formula & symmetry & case & functional & remark & result \\
\hline
Cu4GaTe5 & Cm & neutral Te vacancy (site 3 of 5), 30-atom cell & HSE06 hybrid DFT & - & density of states within about 0.4 eV of the Fermi level 0.476 states/eV per atom \\
monoclinic CoSeBr & C2/m, no. 12 & - & rVV10 & - & lowest optical phonon at the zone centre (negative if imaginary) 98.99 cm⁻¹ \\
rhombohedral K$_{2}$SrCr$_{2}$O$_{8}$ & R-3m, no. 166 & neutral strontium vacancy defect, 52-atom supercell, elemental reference states & HSE06 hybrid DFT & doubtful: it includes the strain energy of another functional's geometry & formation energy 12.47 eV \\
tetragonal V$_{3}$Ni$_{2}$ & I4/mmm, no. 139 & (110) slab, slab thickness = 3.5 Å & MEAM (force field) & - & surface energy 2.13 J/m² \\
rhombohedral BaIrNiZn & R3m, no. 160 & (11-20) slab, slab thickness = 6.4 Å & BEEF-vdW & doubtful: the cells may differ in a second way, such as a distortion that only some of them made, so their differences needn't come from the stated change & work function 3.46 eV \\
hexagonal PdCu$_{3}$ & P6$_{3}$/mmc, no. 194 & - & DFT (PBEsol) & - & formation energy -0.08 eV per atom \\
triclinic WSnS$_{4}$ & P1, no. 1 & - & HSEsol & - & calculated band gap 0.00 eV \\
CsRbTlSb & Imm2 & (100) surface, 9.2 Å film & HSE06 hybrid DFT & - & calculated smallest direct gap 0.835 eV \\
macedonite (lead titanium oxide) & - & gallium on the lead site, 16.7% Ga doping & r2SCAN meta-GGA & doubtful: the result may have an error that comes from the set-up or the analysis & mean distance from the doped site to its 8 nearest neighbours 2.556 Å \\
MoCo5 & P-62m & (10-10) surface, 7.5 Å film & PBEsol+DMFT & - & largest lasting moment of a d shell in the paramagnet 1.110 μB; largest instantaneous moment of a d shell 1.800 μB; mass enhancement of the quasiparticles 2.531 \\
T′-lanthanum copper oxide & - & tantalum on the lanthanum site, substituted fraction x = 1/10 & r2SCAN meta-GGA & - & density of states within about 0.4 eV of the Fermi level 0.092 states/eV per atom \\
tetragonal AuSn$_{5}$P$_{4}$ & I4/mmm, no. 139 & (100) slab, slab thickness = 5.9 Å & DFT (PBEsol) & doubtful & density of states within about 0.2 eV of the Fermi level 0.421 states/eV per atom \\
chalcopyrite magnesium germanium diarsenide & - & gallium on the germanium site, substituted fraction x = 1/8 & r2SCAN meta-GGA & - & substitution energy 0.17 eV \\
rhombohedral AcCuF$_{6}$ & R-3m, no. 166 & (11-20) slab, slab thickness = 3.6 Å & vdW-DF2 & doubtful: it includes the strain energy of another functional's geometry & surface energy 0.52 J/m² \\
rhombohedral NiAgCu$_{3}$ & R3m, no. 160 & - & DFT (PBEsol) & without LO-TO splitting & highest zone-center phonon 268 cm⁻¹ \\
tetragonal ScZr$_{5}$Zn$_{4}$ & P4/mmm, no. 123 & (110) slab, slab thickness = 6.9 Å & DFT (PBEsol) & - & density of states within about 0.2 eV of the Fermi level 1.204 states/eV per atom \\
TaNb2WSe8 & Pmm2 & neutral O interstitial, 24-atom cell & N12 & doubtful: the cells may differ in a second way, such as a distortion that only some of them made, so their differences needn't come from the stated change & density of states within about 0.4 eV of the Fermi level 0.458 states/eV per atom \\
fluorite-type CoSi2 & Fm-3m & Ir substituting for Co, 1 in 8 & OFR2 & - & density of states within about 0.4 eV of the Fermi level 0.354 states/eV per atom \\
tetragonal Zr$_{2}$NbPd & P4/mmm, no. 123 & (110) slab, slab thickness = 4.7 Å & HISS & doubtful: it includes the strain energy of another functional's geometry & surface energy 1.80 J/m² \\
Co5Te6 & R-3 & - & r2SCAN meta-GGA & - & Poisson's ratio (Hill average) 0.280; longitudinal speed of sound in a polycrystal 4.491 km/s; transverse speed of sound in a polycrystal 2.483 km/s; elastic Debye temperature 310.1 K \\
monoclinic MgGe$_{2}$I$_{6}$ & C2/m, no. 12 & ultrathin sheet, 1L & rVV10 & - & cleavage energy 0.27 J/m² \\
tetragonal LaIr$_{2}$GaGe & P4/nmm, no. 129 & (100) slab, slab thickness = 10.5 Å & HSE06 hybrid DFT & - & calculated band gap 0.00 eV \\
rhombohedral Pd$_{3}$AuSn$_{6}$ & R-3m, no. 166 & - & TM & doubtful: it includes the strain energy of another functional's geometry & formation energy -0.42 eV per atom \\
Nb$_{3}$Pd & - & (010)-oriented slab, approx. thickness: 9 Å, orientation: {110} (parent cubic basis), substitution: V for outermost Nb & r2SCAN meta-GGA & doubtful & density of states within about 0.2 eV of the Fermi level 0.967 states/eV per atom; spin polarisation near the Fermi level 4.40 %; largest spin moment on one atom 2.368 μB \\